With WC, we obtain for the yttrium niobium oxide YNbO4 (space group P2/c, no. 13) (P2/c symmetry prior to optimization) (remark: doubtful: it includes the strain energy of another functional's geometry) an E_form of -3.26 eV per atom.

With PBE, we obtain for Hf4S7Se (space group R3m, no. 160) an E_form of -1.53 eV per atom.